First-principles data

When LaO4V (space group I41/a) is calculated with hybrid DFT (HSE06), the formation energy is -3.12 eV/atom. We ran r2SCAN+SOC on TaNbPd (space group P4/nmm) and found that its formation energy is -0.27 eV/atom. When Hf8Ti (space group P6/mmm) is calculated with OFR2, the formation energy is 0.08 eV/atom. We ran DFT (r2SCAN) on a sheet of ZrSnSSe3 (space group Pm) (1 layer) (remark: doubtful: it includes the strain energy of another functional's geometry) and found that its formation energy is -1.00 eV/atom. When B3CNi8 (space group P422) is calculated with BEEF-vdW, the formation energy is -0.08 eV/atom. When Al2Co5Nb4Ni (space group Amm2) is calculated with hybrid DFT (HSE06), the formation energy is 0.00 eV/atom. We ran rVV10 on a nanosheet of As3Se4 (space group R-3m) (1 layer) and found that its formation energy is 0.02 eV/atom. When S3Sc6Se2 (space group C2/m) is calculated with SCAN+rVV10 (remark: doubtful: it includes the strain energy of another functional's geometry), the formation energy is -1.83 eV/atom.